First-principles data

In2SSe2 (Cm) | PET-OMAD-S (machine-learned potential) (remark: without LO-TO splitting) | highest Γ-point phonon frequency: 288 cm⁻¹
MgSnTe2 (R-3m), at 1.5 gigapascals | r²SCAN | a: 4.318 angstrom | lattice parameter c: 42.51 angstrom | density ρ: 5.779 g cm⁻³ | average nearest-neighbor distance ⟨dNN⟩: 3.031 angstrom | shortest Te nearest-neighbour distance: 2.972 angstrom | distance from Te to its farthest first-shell neighbor: 3.151 angstrom